Calculated properties

Formula  Symmetry  System  Method  Result
AsF₇OW  P2₁/m  -  r2SCAN+D4  net moment 0.00 μB per atom
GeMo₂N₈Si₃  P3m1  gap: HSE06, wavelength: 589, thickness: 500  r2SCAN  calculated Kane energy of the transition across the least direct gap 0.00 eV
O₂Ta  P2₁/c  compare: mixture  PBE against the same mixture  energy in PBE above the mixture of its competing phases 44 meV per atom
Ba₂FeO₆U  Fm-3m  -  PBE  largest atomic moment 3.47 μB; magnetisation 0.37 T; size of the spin polarisation at Fermi level 34 %; lead of parallel spins over the best other order 10 meV per magnetic atom
RbOH  Ima2  -  r2SCAN  volume 14.9 Å³ per atom
Mg2SiN3  Cmc21  -  r2SCAN  bulk modulus 140 GPa
Cl₃V  Fddd  -  PBE  net moment 0.50 μB per atom
IrMn₂P₂  P4₂/nmc  -  r2SCAN  energy of formation -0.58 eV per atom